First-principles data

| Compound | Space group | Method | Lowest optical phonon frequency at Γ (imaginary shown as negative) [cm-1] |
|---|---|---|---|
| Pt8Hf | I4/mmm, No. 139 | r2SCAN | 89.35 |